{"formula": "Ga2InPd8", "sg": "No. 71", "xc": "HSE06", "average DOS within approximately ±0.4 eV of the Fermi level [states/eV per atom]": 0.256}
{"formula": "VO", "sg": "P4/nmm", "case": "(100) surface, 4.2 Å film", "xc": "LDA", "remark": "doubtful: it includes the strain energy of another functional's geometry", "γ_surf [J/m²]": 1.7}
{"formula": "Ag3MnS4", "sg": "No. 121", "case": "(100) surface, d_slab = 8.4 Å", "xc": "LDA", "remark": "doubtful: it includes the strain energy of another functional's geometry", "γ_surf [J/m²]": 0.6}
{"formula": "Mg3Cd3S5Se", "sg": "Pm", "case": "Ag substituting for Mg (site 3 of 3), 1 in 6", "xc": "LDA", "remark": "doubtful", "total magnetization of the cell [Bohr magnetons]": 0.178, "largest local magnetic moment (spin contribution) [Bohr magnetons]": 0.030}
{"formula": "F6MgMn2", "sg": "No. 148", "case": "(0001) surface, d_slab = 5.1 Å", "xc": "HSE06", "ionisation energy [eV]": 7.9}
{"formula": "Ag7Cu2", "sg": "P-3m1", "case": "(10-10) surface, 9.8 Å film", "xc": "r²SCAN", "workfunction [eV]": 4.3}
{"formula": "CuPt7", "sg": "No. 225", "case": "Sn_Cu, 1 out of 4", "xc": "HSE06", "remark": "doubtful", "energy of substitution [eV]": -1.3}
{"formula": "C4MoTi2Zr", "sg": "No. 160", "case": "(11-20) surface, d_slab = 7.8 Å", "xc": "LDA", "average DOS within approximately ±0.2 eV of the Fermi level [states/eV per atom]": 0.376}